Simulation summary

We ran TASK on an As dangling bond (backed by two Ga and one Al) with added NH2 near the interface of Al2O3 on As-terminated GaAs(001) (1.0 Å inside GaAs from interface 2, where its bottom As-terminated (001) surface meets Al2O3) (remark: one site in one model; one charge is only metastable; a lower structure may be missing; the passivant also bonds to other atoms; includes a wider rearrangement of the stack; the same calculation in HSE06 missed its lab check) and found that its transition level above valence band of GaAs (+2/+1) is -0.14 eV, its transition level above valence band of GaAs (+2/0) is -0.92 eV and its transition level above valence band of GaAs (+1/0) is -1.70 eV.

When wurtzite ZnO(0001) sandwiched between short-circuited Hf(0001) electrodes (8 cation monolayers (ML), hcp Hf lattice-matched to the film by strain, one domain) is calculated with r2SCAN+rVV10 (remark: not checked against measurements; an interface reacted; sensitive to the k-mesh; a band edge is near the Fermi level in r2SCAN+rVV10, so carriers may spill into the film), the electric displacement field in the film's middle is 86.5 μC/cm².

We ran ωB97X-D3(BJ) on the TS of the ligand exchange MoO(CH3)Cl3(g) + Al(CH3)3(g) → MoO(CH3)2Cl2(g) + Al(CH3)2Cl(g) (S = 0 pathway) and found that its Mo-Cl distance (breaking bond) is 2.94 Å, its Mo-Cl Mayer bond order (breaking bond) is 0.33, its Al-C distance (breaking bond) is 2.30 Å, its Al-C Mayer bond order (breaking bond) is 0.28, its Mo-C distance (forming bond) is 2.28 Å and its Mo-C Mayer bond order (forming bond) is 0.86.

When the reaction Ni(EtCp)2(g) + 28 O3(g) → Ni(s) + 14 CO2(g) + 9 H2(g) + 28 O2(g) is calculated with r2SCAN+rVV10//rev-vdW-DF2 (remark: this method missed its lab check, putting depositions too far uphill), the electronic reaction energy is -104.17 eV, the reaction free energy with each gas at 1 bar (200 °C) is -119.35 eV, the reaction free energy with each gas at 1 bar (300 °C) is -122.29 eV and the reaction free energy with each gas at 1 bar (400 °C) is -125.19 eV.

We ran LAK on r2SCAN geometries on an O atom (bonded to 1 In and 2 Ga; 2.21 Å from the defect) at interstitial H (charge +1; as a hydroxyl; nearest metals Zn at 2.4 Å, Zn at 2.5 Å, In at 2.6 Å, Ga at 2.6 Å and Ga at 2.8 Å) in amorphous In-Ga-Zn oxide (In:Ga:Zn = 4:1:1) (remark: such values missed their lab check; a learned potential made the glass) and found that its quadrupole coupling C_Q of ¹⁷O is 5.16 MHz.

We ran r2SCAN+rVV10 on the amorphous Si2N2O slab with 1.7 NH2, 3.4 OH and 3.4 NH per square nanometre, after adsorbing 5.1 HF per square nanometre (cell area 1.18 nm²) (remark: a rebuilt layer, which a real surface needn't reach; one patch of a glass that a learned potential made; the starting surface has a lower form) and found that its shift of the vacuum level from the unmodified surface (against the potential deep in the slab) is 0.10 eV.

We ran HSE06 on the Ge-H pair (Ge_Si–H_i) in beta-Si3N4 (net spin moment: 0 μB for charge +1, 1 μB for charge 0) (remark: it has rearranged away from the named sites; one charge is never the lowest (negative U); one vibration describes it poorly; from an extrapolated curve; such values missed their lab check) and found that its Huang Rhys factor (charge 0, from the geometry of charge +1) is 75.

We ran a mean-field microkinetic model on r2SCAN+rVV10//rev-vdW-DF2 (worse than guessing on published processes) on Co(0001) surface under thermal ALD of Co with Co(CH2CHCH2)(CO)3 and 1,3-cyclohexadiene supplied in turn (doses: 10 Pa for 2 s then 100 Pa for 10 s, with 5 s purges, chd: 1,3-cyclohexadiene) (remark: this model missed its lab check; the model has no sink for the precursor's carbon, so any that stays limits growth; saturation is unsure, as dense layers rebuild the surface; no growth of Co, with solid C favoured; that may be false, as this functional puts deposition too far uphill) and found that its net Co growth per cycle (100 °C) is 0.00 atoms/nm².